| Formula | Theory | Remark | Thermodynamic energy threshold E_thr at 0 K [eV] |
|---|---|---|---|
| gas-phase dissociative ionization e⁻ + ZnMe(SiCl3) → Zn(SiCl3)⁺ + CH3 + 2 e⁻ | r2SCAN-D4//ωB97X-D3(BJ) | not checked against measurements | 10.19 |
| dissociative attachment process e + SeCl3 → Cl + SeCl2⁻ in the gas phase | PBE0-D3(BJ)//ωB97X-D3(BJ) | not checked against measurements | -1.18 |
| e + ZrCl2Br2 → Cl + ZrClBr2+ + 2e (dissociative ionization, gas phase) | ωB97M-V//ωB97X-D3(BJ) | not checked against measurements | 12.63 |
| gas-phase dissociative ionization e⁻ + BCl2(NHMe) → BCl2⁺ + NHMe + 2 e⁻ | CCSD(T)//ωB97X-D3(BJ) | not checked against measurements | 12.95 |